First-principles data

At the optB86b-vdW level, a (100) slab of YNi4Sb2 (yttrium nickel antimonide) in P4_2/mnm (film thickness 3.7 Å) shows a work function Φ of 4.5 eV.